DFT (LDA) gives the (001) face of CsHg2GaSe4 (No. 23) (film 4.6 angstroms in thickness) an ionization potential of 5.52 eV.
DFT-HSE06 predicts that the (010) face of BiSb3Se6 (No. 11) (film 8.0 angstroms in thickness) has an ionization potential of 5.64 eV.
HSE03 gives a 2D sheet of SrO4Cl2 an ionization potential of 5.64 eV.
DFT-HSE06 predicts that the (100) face of PbFCl-type YSF (film 9.3 angstroms in thickness) has an ionization potential of 6.10 eV.
DFT-r2SCAN gives the (001) face of FeNb2O6 (No. 12) (film 17.9 angstroms in thickness) an ionization potential of 3.66 eV.
vdW-DF2 predicts that the (110) face of Cs3Au2Br (No. 123) (film 8.9 angstroms in thickness) has an ionization potential of 4.55 eV.
r²SCAN+D3(BJ) gives the (010) face of IrAsTe (No. 29) (film 18.5 angstroms in thickness) an ionization potential of 5.10 eV.
DFT-PBEsol gives the (010) surface of LiLa2ReO6 (P21/c) (11.3 Å film) an ionization potential of 3.91 eV.
DFT-PBEsol gives the (11-20) surface of KLuO2 (R-3m) (5.0 Å film) an ionization potential of 3.40 eV.
vdW-DF2 predicts that the (110) surface of Zn3S2Se (Cmc21) (7.6 Å film) has an ionization potential of 6.37 eV.
HISS predicts that a 2D sheet of Cu2SnCl6 (No. 146) (4-layer) (remark: doubtful) has an ionization potential of 7.42 eV.
HISS predicts that the (100) face of BaMg2O3 (No. 71) (film 3.5 angstroms in thickness) has an ionization potential of 5.54 eV.